Calculated properties

The reaction O-H* + AlMe2(OiPr) → O-AlMe2* + iPrOH (AlMe2(OiPr) = isopropoxodimethylaluminium) at a full inhibitor layer of (dimethylamino)trimethylsilane (bound by SiMe3(NMe2) + H* → SiC3H9* + C2H7N; 2.8 per nm²) on amorphous SiO2 surface bearing 4.1 OH groups per nm² (supercell area 1.45 nm², p_gas = 10 Pa) was studied in transition-state theory on optB88-vdW//r²SCAN+rVV10 (remark: not checked against measurements; one patch of a glass that a learned potential made; the slab has a lower form; with estimated vibrations), where its log10 of the net rate per site in s⁻¹ at 150 °C, for this reaction in the absence of competing ones equals -4.5, its log10 of the net rate per site in s⁻¹ at 250 °C, for this reaction in the absence of competing ones equals -4.5 and its log10 of the net rate per site in s⁻¹ at 350 °C, for this reaction in the absence of competing ones equals -4.5. The reaction Mo(NMe2)3* + H2 → MoH(NMe2)2* + HNMe2 on amorphous Si3N4 with 4.3 NH2 and 4.3 NH per nm², carrying the product of N-H* + Mo(NMe2)4 → N-Mo(NMe2)3* + HNMe2 (supercell area 1.16 nm², p_gas = 10 Pa) was studied in transition-state theory on r²SCAN+rVV10 (remark: not checked against measurements; a structure isn't fully relaxed; its edge-sharing tetrahedra may be unusually reactive; one patch of a glass that a learned potential made; the reference surface relaxed to a lower form; the slab has a lower form), where its log10 of the net rate per site in s⁻¹ at 150 °C, for this reaction in the absence of competing ones equals -8.8, its log10 of the net rate per site in s⁻¹ at 250 °C, for this reaction in the absence of competing ones equals -6.7, its log10 of the net rate per site in s⁻¹ at 350 °C, for this reaction in the absence of competing ones equals -5.3 and its log10 of the net rate per site in s⁻¹ at 450 °C, for this reaction in the absence of competing ones equals -4.2. The reaction SiH2I2 → SiH2I* + I* at a full inhibitor layer of (dimethylamino)trimethylsilane (bound by SiMe3(NMe2) → SiC5H14N* + ½ H2; 2.0 per nm²), less one molecule per cell, on bare W(110) slab (supercell area 1.48 nm², p_gas = 10 Pa) was studied in transition-state theory on optB88-vdW//r²SCAN+rVV10 (remark: not checked against measurements; an upper limit; other bonds change too; with estimated vibrations), where its log10 of the net rate per site in s⁻¹ at 250 °C, for this reaction in the absence of competing ones equals 4.1, its log10 of the net rate per site in s⁻¹ at 400 °C, for this reaction in the absence of competing ones equals 4.1 and its log10 of the net rate per site in s⁻¹ at 550 °C, for this reaction in the absence of competing ones equals 4.0. The reaction [C6H5N]H* + AlEt3 → [C6H5N]AlEt2* + C2H6 (AlEt3 = triethylaluminium) at a full inhibitor layer of aniline (bound by aniline → C6H6N* + ½ H2; 1.9 per nm²) on bare Ru(0001) (1.57 nm² cell, gas at 10 Pa) was studied in transition-state theory on r²SCAN+rVV10 (remark: not checked against measurements; a higher saddle may lie on the way; with estimated vibrations), where its log10 of the net rate per site in s⁻¹ at 150 °C, for this reaction in the absence of competing ones equals -0.7, its log10 of the net rate per site in s⁻¹ at 250 °C, for this reaction in the absence of competing ones equals 1.9 and its log10 of the net rate per site in s⁻¹ at 350 °C, for this reaction in the absence of competing ones equals 3.4.